cleavage of the ZnI–Br bond in gas-phase ZnBrI / PBE0-D3(BJ)//ωB97X-D3(BJ) (remark: not checked against measurements) / bond dissociation energy at 0 K: 3.75 eV
gas-phase dissociation BH2(tBu) → BH(tBu) + H / r²SCAN-D4//ωB97X-D3(BJ) (remark: not checked against measurements) / bond dissociation energy at 0 K: 4.25 eV
gas-phase dissociation Hdmamp → CH2NMe2 + (CH3)2COH, parent molecule: 1-dimethylamino-2-methyl-2-propanol / PBE0-D3(BJ)//ωB97X-D3(BJ) (remark: not checked against measurements) / bond dissociation energy at 0 K: 3.00 eV
the gas-phase dissociation GaMe2(hfac) → GaMe2 + hfac, hfac: hexafluoroacetylacetonato / r²SCAN-D4//ωB97X-D3(BJ) (remark: not checked against measurements) / bond dissociation energy at 0 K: 4.85 eV
cleavage of the VF3–F bond in gas-phase VF4 / PBE0-D3(BJ)//ωB97X-D3(BJ) (remark: not checked against measurements; a structure keeps a stray imaginary mode) / bond dissociation energy at 0 K: 4.55 eV
the gas-phase dissociation Cr(CO)3 → Cr(CO)2 + CO / CCSD(T)//ωB97X-D3(BJ) (remark: not checked against measurements; a ground state's spin is unsure) / bond dissociation energy at 0 K: 1.36 eV
loss of NH2 from GeF(NH2) to give GeF in the gas phase / ωB97M-V//ωB97X-D3(BJ) (remark: not checked against measurements) / bond dissociation energy at 0 K: 3.86 eV
gas-phase dissociation RhCp(NH3) → Rh(NH3) + Cp / B2GP-PLYP-D3(BJ)//ωB97X-D3(BJ) (remark: not checked against measurements) / bond dissociation energy at 0 K: 3.45 eV
gas-phase dissociation Zr(NMe2)(OH)2 → Zr(OH)2 + NMe2 / B2GP-PLYP-D3(BJ)//ωB97X-D3(BJ) (remark: not checked against measurements; a ground state's spin is unsure) / bond dissociation energy at 0 K: 4.14 eV
gas-phase dissociation SiEtCl → SiCl + C2H5 / ωB97M-V//ωB97X-D3(BJ) (remark: not checked against measurements) / bond dissociation energy at 0 K: 3.01 eV
cleavage of the CF2C(O)OH–F bond in gas-phase CF3COOH, parent molecule: trifluoroacetic acid / ωB97M-V//ωB97X-D3(BJ) (remark: not checked against measurements) / bond dissociation energy at 0 K: 5.01 eV
gas-phase dissociation MoCl(PMe3) → MoCl + PMe3 / r²SCAN-D4//ωB97X-D3(BJ) (remark: not checked against measurements) / bond dissociation energy at 0 K: 1.71 eV
gas-phase dissociation NbCl4(NHMe) → NbCl3(NHMe) + Cl / B2GP-PLYP-D3(BJ)//ωB97X-D3(BJ) (remark: not checked against measurements) / bond dissociation energy at 0 K: 3.15 eV
cleavage of the MoClI–Cl bond in gas-phase MoCl2I / B2GP-PLYP-D3(BJ)//ωB97X-D3(BJ) (remark: not checked against measurements) / bond dissociation energy at 0 K: 3.97 eV
cleavage of the MnO2–O bond in gas-phase MnO3 / CCSD(T)//ωB97X-D3(BJ) (remark: not checked against measurements; some of this molecule's thresholds have a large triples correction; spin-contaminated) / bond dissociation energy at 0 K: 4.12 eV
cleavage of the OsF–F bond in gas-phase OsF2 / PBE0-D3(BJ)//ωB97X-D3(BJ) (remark: not checked against measurements; includes a large, rough spin-orbit shift) / bond dissociation energy at 0 K: 5.22 eV
cleavage of the SnF2–Br bond in gas-phase SnF2Br / PBE0-D3(BJ)//ωB97X-D3(BJ) (remark: not checked against measurements) / bond dissociation energy at 0 K: 1.19 eV
gas-phase dissociation AlMe(dmae) → Al(dmae) + CH3, dmae: 2-dimethylaminoethoxo / B2GP-PLYP-D3(BJ)//ωB97X-D3(BJ) (remark: not checked against measurements) / bond dissociation energy at 0 K: 1.79 eV
cleavage of the LuCl2–Cl bond in gas-phase LuCl3 / r²SCAN-D4//ωB97X-D3(BJ) (remark: not checked against measurements) / bond dissociation energy at 0 K: 5.23 eV
the gas-phase dissociation AlF2 → AlF + F / B2GP-PLYP-D3(BJ)//ωB97X-D3(BJ) (remark: not checked against measurements) / bond dissociation energy at 0 K: 4.55 eV
the gas-phase dissociation GaH3(NH3) → GaH2(NH3) + H / r²SCAN-D4//ωB97X-D3(BJ) (remark: not checked against measurements) / bond dissociation energy at 0 K: 3.44 eV
the gas-phase dissociation TeH(NMe2) → Te(NMe2) + H / ωB97M-V//ωB97X-D3(BJ) (remark: not checked against measurements) / bond dissociation energy at 0 K: 2.52 eV
gas-phase dissociation TiCp(NH2)3 → TiCp(NH2)2 + NH2 / ωB97M-V//ωB97X-D3(BJ) (remark: not checked against measurements) / bond dissociation energy at 0 K: 3.01 eV
the gas-phase dissociation TiF2(OH)2 → TiF2(OH) + OH / PBE0-D3(BJ)//ωB97X-D3(BJ) (remark: not checked against measurements) / bond dissociation energy at 0 K: 4.42 eV
gas-phase dissociation MoCp(CO) → Mo(CO) + Cp / PBE0-D3(BJ)//ωB97X-D3(BJ) (remark: not checked against measurements; a ground state's spin is unsure) / bond dissociation energy at 0 K: 3.98 eV
cleavage of the FeH(CO)4–H bond in gas-phase FeH2(CO)4 / PBE0-D3(BJ)//ωB97X-D3(BJ) (remark: not checked against measurements) / bond dissociation energy at 0 K: 2.61 eV
cleavage of the SnClBr2–Cl bond in gas-phase SnCl2Br2 / r²SCAN-D4//ωB97X-D3(BJ) (remark: not checked against measurements) / bond dissociation energy at 0 K: 3.41 eV
gas-phase dissociation GaMe(CF3) → GaMe + CF3 / B2GP-PLYP-D3(BJ)//ωB97X-D3(BJ) (remark: not checked against measurements) / bond dissociation energy at 0 K: 1.41 eV
the gas-phase dissociation SiMe3(nPr) → SiMe3 + nPr / CCSD(T)//ωB97X-D3(BJ) (remark: not checked against measurements) / bond dissociation energy at 0 K: 3.82 eV
cleavage of the SiF3OSiF2–F bond in gas-phase (SiF3)2O, parent molecule: hexafluorodisiloxane / PBE0-D3(BJ)//ωB97X-D3(BJ) (remark: not checked against measurements) / bond dissociation energy at 0 K: 6.75 eV
cleavage of the WF2(NH2)–F bond in gas-phase WF3(NH2) / CCSD(T)//ωB97X-D3(BJ) (remark: not checked against measurements; a ground state's spin is unsure) / bond dissociation energy at 0 K: 5.23 eV
gas-phase reaction Rh(allyl) → Rh + allyl / ωB97M-V//ωB97X-D3(BJ) (remark: not checked against measurements; a ground state's spin is unsure; an atom's spin-orbit lowering may be too small) / bond dissociation energy at 0 K: 3.05 eV